DD-RSH-CAM run on h-BN, Ca substituting for B finished: distance from the Ca atom to its nearest neighbour, N (charge +1) = 2.25 Å, displacement of the Ca atom from the lattice site (charge +1) = 1.39 Å, distance from the Ca atom to its nearest neighbour, N (charge 0) = 2.14 Å, displacement of the Ca atom from the lattice site (charge 0) = 1.21 Å, distance from the Ca atom to its nearest neighbour, N (charge -1) = 2.14 Å, displacement of the Ca atom from the lattice site (charge -1) = 1.15 Å
DFT-HSE06 run on InAl7N8 (space group Cm), Ca on Al's site, an ordered alloy, on the 2a site with 4 N neighbours at a mean 1.91 Å finished: distance from the Ca atom to its nearest neighbour, N (charge 0) = 2.22 Å, displacement of the Ca atom from the lattice site (charge 0) = 0.08 Å, distance from the Ca atom to its nearest neighbour, N (charge -1) = 2.21 Å, displacement of the Ca atom from the lattice site (charge -1) = 0.04 Å